DFT-PBEsol run on BaGe2 (space group P6/mmm) (remark: doubtful) finished: DOS within ~0.4 eV of E_F = 0.517 states/eV per atom
DFT-PBEsol run on Ti₂ZnN (space group P6₃/mmc, no. 194), point defect S_N, on 1 of 8 sublattice sites finished: DOS within ~0.4 eV of E_F = 0.565 states/eV per atom
TM run on Pt₂Pd₄B (space group Fddd, no. 70), neutral point defect V_Pt, calculated in a cell of 28 atoms finished: DOS within ~0.4 eV of E_F = 0.941 states/eV per atom
BLYP run on ZrNi₄Cu (space group F4̄3m, no. 216) finished: DOS within ~0.4 eV of E_F = 0.686 states/eV per atom
HSEsol run on CuIn₅ (space group I4/mcm, no. 140), point defect Au_Cu, on 1 of 4 sublattice sites finished: DOS within ~0.4 eV of E_F = 0.327 states/eV per atom
DFT (r2SCAN) run on SrAu₃Sn₃ (space group Pmmn, no. 59), neutral point defect V_Au (6-fold site), calculated in a cell of 28 atoms finished: DOS within ~0.4 eV of E_F = 0.327 states/eV per atom
WC run on Mg7CuO8 (space group P4/mmm) finished: DOS within ~0.4 eV of E_F = 0.137 states/eV per atom
hybrid DFT (HSE06) run on Cs₂MgPbAs₂ (space group P4̄m2, no. 115) finished: DOS within ~0.4 eV of E_F = 0.161 states/eV per atom
TM run on CrCoGe (space group P63/mmc), Si substituting for Ge, 1 in 12 finished: DOS within ~0.4 eV of E_F = 0.762 states/eV per atom, electron spin polarization in an energy window around E_F = 1.24 %, total magnetic moment per cell = 35.29 μB, largest single-site spin moment (m_max) = 2.462 μB
HISS run on La₅Pd₂Ga (space group Fmmm, no. 69), neutral point defect V_Ga, calculated in a cell of 32 atoms (remark: doubtful: the average over energy may be far from the value at the Fermi level itself, and can even change the other way) finished: DOS within ~0.4 eV of E_F = 0.823 states/eV per atom
DFT (r2SCAN) run on MnPd₁₄Ga (space group P4/mmm, no. 123) finished: DOS within ~0.4 eV of E_F = 1.046 states/eV per atom, electron spin polarization in an energy window around E_F = -11.78 %, largest single-site spin moment (m_max) = 4.273 μB
DFT (r2SCAN) run on Cu3Au-type TiPt₃, point defect Si_Pt, on 1 of 24 sublattice sites (remark: doubtful) finished: DOS within ~0.4 eV of E_F = 0.882 states/eV per atom
DFT (r2SCAN) run on V2Ni9Ge (space group P4/mmm), neutral V vacancy, 48-atom cell finished: DOS within ~0.4 eV of E_F = 0.794 states/eV per atom, electron spin polarization in an energy window around E_F = 11.73 %, total magnetic moment per cell = 1.212 μB, largest single-site spin moment (m_max) = 0.387 μB
DFT (LDA) run on HgMoNiIr (space group I4/mmm) finished: DOS within ~0.4 eV of E_F = 0.578 states/eV per atom, energy of mixing ΔE_mix (reference states: HgMoIr₂ and HgMoNi₂, both in space group P4/mmm) = 9.655 meV/atom
DFT-PBEsol run on PtNi₃CuAl₃ (space group P4mm, no. 99), point defect Pd_Pt, on 1 of 4 sublattice sites finished: DOS within ~0.4 eV of E_F = 0.426 states/eV per atom
MS-B86bl run on Hf8CN5 (space group Cm), neutral O interstitial, 28-atom cell finished: DOS within ~0.4 eV of E_F = 0.403 states/eV per atom
TASK run on RhPdNiAl (space group F4̄3m, no. 216) finished: DOS within ~0.4 eV of E_F = 0.861 states/eV per atom, electron spin polarization in an energy window around E_F = -73.02 %, largest single-site spin moment (m_max) = 0.827 μB
AM05 run on ScHfN₂ (space group P6₃/mmc, no. 194), point defect C_N, on 1 of 16 sublattice sites finished: DOS within ~0.4 eV of E_F = 0.256 states/eV per atom
hybrid DFT (HSE06) run on Ti6N (space group P-31m), C substituting for N, 1 in 4 finished: DOS within ~0.4 eV of E_F = 0.451 states/eV per atom
r2SCAN+D3(BJ) run on LiVO₂ (space group I4₁/amd, no. 141) finished: DOS within ~0.4 eV of E_F = 0.419 states/eV per atom, largest single-site spin moment (m_max) = 1.546 μB
DFT-PBEsol run on TiAu₈ (space group I4/mmm, no. 139) finished: DOS within ~0.4 eV of E_F = 0.694 states/eV per atom
HSE03 run on ordered Ta₀.₇₅Nb₀.₂₅W (space group Pmmm, no. 47), neutral point defect Nb_Ta (site 1 of 2), calculated in a cell of 32 atoms finished: DOS within ~0.4 eV of E_F = 0.683 states/eV per atom
DFT-PBEsol run on Hf2Zr2WC5 (space group R3m) finished: DOS within ~0.4 eV of E_F = 0.232 states/eV per atom
r2SCAN+SOC run on δ-Pd₂Al₃, point defect Rh_Al (6-fold site), on 1 of 27 sublattice sites finished: DOS within ~0.4 eV of E_F = 0.310 states/eV per atom